When monoclinic Sr2Ti2SnO8 (space group No. 12) is calculated with DFT-HSE06, the ⟨d⟩ from the Sr site to its 6 NNs is 2.504 Å.